Calculated properties

- MoOBr₄(a) → MoOBr₃(a) + Br(a) on the Si-terminated (112) face of the tetragonal polymorph of MoSi₂: harmonic transition-state theory on rev-vdW-DF2 (remark: this method missed its lab check on barriers; further bonds break past the saddle) log10 of the backward rate constant in s⁻¹ (300 °C, per site at unit coverages) -1.1, log10 of the reaction probability per collision from the gas (300 °C) 0.0
- oxygen vacancy near the a-Al₂O₃/a-InGaZnO₄ interface, layer: amorphous Al₂O₃, distance from interface 2: 2.0 Å, bonded atoms: 2 Al: HSE06 (remark: one site in one model) net spin moment (charge state 0) 0.00 μB, shortest distance across the vacancy, Al-Al (charge state 0) 2.81 Å